First-principles data

1. Al₅ZnNi₄ [P4/mmm]: r²SCAN reflectance (450 nm) 48 %, reflectance (550 nm) 58 %, reflectance (633 nm) 66 %, reflectance (650 nm) 68 %
2. Ni₂SrSi₂ [Fddd]: r²SCAN reflectance (450 nm) 41 %, reflectance (550 nm) 36 %, reflectance (633 nm) 52 %, reflectance (650 nm) 56 %
3. Ag₃Pt₇ [Amm2]: r²SCAN reflectance (450 nm) 64 %, reflectance (550 nm) 70 %, reflectance (633 nm) 72 %, reflectance (650 nm) 73 %
4. Ga₁₃Mg₃ [Amm2]: r²SCAN reflectance (450 nm) 90 %, reflectance (550 nm) 90 %, reflectance (633 nm) 90 %, reflectance (650 nm) 90 %
5. RuCoYSi₂ [I-4m2]: r²SCAN reflectance (450 nm) 41 %, reflectance (550 nm) 44 %, reflectance (633 nm) 50 %, reflectance (650 nm) 51 %
6. Sn₄Pd₃Ca₂ [Cmce]: r²SCAN reflectance (450 nm) 50 %, reflectance (550 nm) 61 %, reflectance (633 nm) 63 %, reflectance (650 nm) 64 %
7. ErS [Fm-3m]: r²SCAN reflectance (450 nm) 52 %, reflectance (550 nm) 82 %, reflectance (633 nm) 89 %, reflectance (650 nm) 89 %
8. SrCa2LaAu4 [R-3m]: r²SCAN reflectance (450 nm) 16 %, reflectance (550 nm) 66 %, reflectance (633 nm) 68 %, reflectance (650 nm) 68 %
9. Pt₃Hf₂Mg₂ [R-3m]: r²SCAN reflectance (450 nm) 40 %, reflectance (550 nm) 59 %, reflectance (633 nm) 61 %, reflectance (650 nm) 60 %
10. Sn₂AuSr [Cmcm]: r²SCAN reflectance (450 nm) 49 %, reflectance (550 nm) 44 %, reflectance (633 nm) 47 %, reflectance (650 nm) 48 %
11. La₂TeI₂ [R-3m]: r2SCAN+rVV10 reflectance (450 nm) 11 %, reflectance (550 nm) 21 %, reflectance (633 nm) 29 %, reflectance (650 nm) 34 %
12. Mg₃KCs₄F₁₂ [Im-3m]: r²SCAN reflectance (450 nm) 4 %, reflectance (550 nm) 3 %, reflectance (633 nm) 3 %, reflectance (650 nm) 3 %
13. Sc2PdZn [P4/mmm]: r²SCAN reflectance (450 nm) 37 %, reflectance (550 nm) 41 %, reflectance (633 nm) 55 %, reflectance (650 nm) 57 %
14. InCaTe₂ [P4/mmm]: r2SCAN+rVV10 reflectance (450 nm) 30 %, reflectance (550 nm) 35 %, reflectance (633 nm) 35 %, reflectance (650 nm) 34 %
15. indium (In) [Fddd]: r²SCAN reflectance (450 nm) 89 %, reflectance (550 nm) 89 %, reflectance (633 nm) 88 %, reflectance (650 nm) 87 %
16. ZrNb [Pmmn]: r²SCAN reflectance (450 nm) 54 %, reflectance (550 nm) 56 %, reflectance (633 nm) 61 %, reflectance (650 nm) 63 %
17. NbAgS₃ [Cmcm]: r²SCAN reflectance (450 nm) 41 %, reflectance (550 nm) 39 %, reflectance (633 nm) 38 %, reflectance (650 nm) 38 %
18. Ni2CoS6 [C2/m]: r2SCAN+rVV10 reflectance (450 nm) 48 %, reflectance (550 nm) 47 %, reflectance (633 nm) 48 %, reflectance (650 nm) 49 %
19. Ga₂Ru₃Zr [P-3m1]: r²SCAN reflectance (450 nm) 49 %, reflectance (550 nm) 46 %, reflectance (633 nm) 47 %, reflectance (650 nm) 47 %
20. Ir₂MgY₃ [P4/mmm]: r²SCAN reflectance (450 nm) 40 %, reflectance (550 nm) 45 %, reflectance (633 nm) 49 %, reflectance (650 nm) 52 %
21. Nb10Ge6P [P-31m]: r²SCAN reflectance (450 nm) 48 %, reflectance (550 nm) 51 %, reflectance (633 nm) 57 %, reflectance (650 nm) 58 %
22. AuPd₆Nb [P4/mmm]: r²SCAN reflectance (450 nm) 62 %, reflectance (550 nm) 66 %, reflectance (633 nm) 68 %, reflectance (650 nm) 68 %
23. Zn₃Rh₂Li [Cmmm]: r²SCAN reflectance (450 nm) 47 %, reflectance (550 nm) 55 %, reflectance (633 nm) 57 %, reflectance (650 nm) 58 %
24. InNiSr [C2/m]: r²SCAN reflectance (450 nm) 49 %, reflectance (550 nm) 52 %, reflectance (633 nm) 55 %, reflectance (650 nm) 56 %